Computed values

Sc4SnSe3 in Cmmm by rMS-RPBEl → average DOS within approximately ±0.2 eV of the Fermi level 0.438 states/eV per atom
FeMnAl2 in P4/mmm by DFT (PBEsol) → average DOS within approximately ±0.2 eV of the Fermi level 0.797 states/eV per atom, mean carrier speed at the Fermi energy 2.670 10⁵ m/s, spin polarization P close to the Fermi level -57.70 %, G_VRH 104.3 GPa, Hill Young's modulus EH 259.0 GPa, elastic stiffness coefficient c11 275.3 GPa
W2Ir3Pt3 in P-6m2, on the lattice of W2Ir3Co3 by DFT (PBEsol) → average DOS within approximately ±0.2 eV of the Fermi level 0.756 states/eV per atom
LaAgZn2 in Fm-3m by DFT (PBEsol) → average DOS within approximately ±0.2 eV of the Fermi level 0.394 states/eV per atom, mean carrier speed at the Fermi energy 4.822 10⁵ m/s
FePtNi4 in C2/m, [001], [010] shear strain component = +1.8% by DFT (PBEsol) → average DOS within approximately ±0.2 eV of the Fermi level 0.843 states/eV per atom, spin polarization P close to the Fermi level -56.04 %, largest on-site spin moment 2.818 Bohr magnetons, strain energy per atom 1.676 meV/atom, shear stress component 2.615 GPa
LiPtPd2 in P4/mmm, at the lattice parameters of MgPtPd2 by r2SCAN meta-GGA → average DOS within approximately ±0.2 eV of the Fermi level 0.856 states/eV per atom, mean carrier speed at the Fermi energy 3.547 10⁵ m/s, G_VRH 44.35 GPa, Hill Young's modulus EH 117.0 GPa, elastic stiffness coefficient c11 144.4 GPa, elastic stiffness coefficient c12 77.60 GPa
ZrRhCuIn in F-43m by HSE06 hybrid DFT → average DOS within approximately ±0.2 eV of the Fermi level 0.570 states/eV per atom, mean carrier speed at the Fermi energy 4.687 10⁵ m/s
SrCa3Cu4 in P3m1, under uniaxial strain of +1% in the [1-100] direction by HSEsol → average DOS within approximately ±0.2 eV of the Fermi level 0.434 states/eV per atom
HfCuSiAs in P4/nmm, [001], [100] shear strain component = +2.25% by WC → average DOS within approximately ±0.2 eV of the Fermi level 0.181 states/eV per atom
AgCuIn in I4/mmm by r2SCAN meta-GGA → average DOS within approximately ±0.2 eV of the Fermi level 0.387 states/eV per atom
Nb3Fe2Au in P4/mmm by DFT (PBEsol) → average DOS within approximately ±0.2 eV of the Fermi level 0.977 states/eV per atom, spin polarization P close to the Fermi level 8.20 %, G_VRH 67.40 GPa, Hill Young's modulus EH 183.0 GPa, elastic stiffness coefficient c11 319.5 GPa, elastic stiffness coefficient c12 135.2 GPa
Y2Sc2Ge2N in I4/mmm by DFT-LDA → average DOS within approximately ±0.2 eV of the Fermi level 0.821 states/eV per atom